Computed values

According to transition-state theory on ωB97M-V//r2SCAN+rVV10, the reaction O-H* + SiPh(OMe)3 → O-SiPh(OMe)2* + MeOH (SiPh(OMe)3 = trimethoxy(phenyl)silane) on amorphous SiO2 with 4.1 OH per nm² (1.45 nm² cell, gas at 10 Pa) (remark: r2SCAN+rVV10 missed its lab check on sticking probabilities; one patch of a glass that a learned potential made; the slab has a lower form) has a log10 of the net rate per site in s⁻¹, ignoring competing reactions (150 °C) of -5.3, a log10 of the net rate per site in s⁻¹, ignoring competing reactions (250 °C) of -4.3, a log10 of the net rate per site in s⁻¹, ignoring competing reactions (350 °C) of -4.4 and a log10 of the net rate per site in s⁻¹, ignoring competing reactions (450 °C) of -4.5.
According to transition-state theory on optB88-vdW//r2SCAN+rVV10, the reaction CoCp2 → CoC5H5* + C5H5* (CoCp2 = bis(cyclopentadienyl)cobalt) on bare Cu(111) (0.88 nm² cell, gas at 10 Pa) (remark: r2SCAN+rVV10 missed its lab check on sticking probabilities; a higher saddle may lie on the way; with estimated vibrations) has a log10 of the net rate per site in s⁻¹, ignoring competing reactions (150 °C) of -7.6, a log10 of the net rate per site in s⁻¹, ignoring competing reactions (250 °C) of -6.3, a log10 of the net rate per site in s⁻¹, ignoring competing reactions (350 °C) of -5.7 and a log10 of the net rate per site in s⁻¹, ignoring competing reactions (450 °C) of -6.6.
At the transition-state theory on optB88-vdW//r2SCAN+rVV10 level, the reaction [C6H18NSi2]* + MoO2Cl2 → Cl* + [C6H18NSi2]MoO2Cl* at a full inhibitor layer of hexamethyldisilazane (bound by SiMe3(NHSiMe3) → Si2C6H18N* + ½ H2; 1.7 per nm²) on bare TiN(100) surface (1.78 nm² surface unit cell, gas-phase pressure of 10 Pa) (remark: not checked against measurements; a lower path may exist; from a constrained structure, not a true saddle; in the adsorbed product the ligand only bridges to the surface; its electronic state is in doubt; the top may be a constrained point on the way into the layer; with estimated vibrations) shows a log10 of the net rate per site in s⁻¹, ignoring competing reactions (250 °C) of -15.2, a log10 of the net rate per site in s⁻¹, ignoring competing reactions (400 °C) of -8.8 and a log10 of the net rate per site in s⁻¹, ignoring competing reactions (550 °C) of -4.8.
At the transition-state theory on rev-vdW-DF2//r2SCAN+rVV10 level, the reaction Mo(PhEt)2 → Mo(PhEt)* + PhEt* (Mo(PhEt)2 = bis(ethylbenzene)molybdenum) at a full inhibitor layer of pyridine (bound by pyridine → C5H4N* + ½ H2; 4.6 per nm²) on bare Mo(110) surface (1.54 nm² surface unit cell, gas-phase pressure of 10 Pa) (remark: not checked against measurements; a structure isn't fully relaxed; a surface atom is drawn up, over an unknown barrier; from a constrained structure, not a true saddle; the final products' energy is unknown; with estimated vibrations) shows a log10 of the net rate per site in s⁻¹, ignoring competing reactions (150 °C) of -75.6, a log10 of the net rate per site in s⁻¹, ignoring competing reactions (250 °C) of -61.3 and a log10 of the net rate per site in s⁻¹, ignoring competing reactions (350 °C) of -51.6.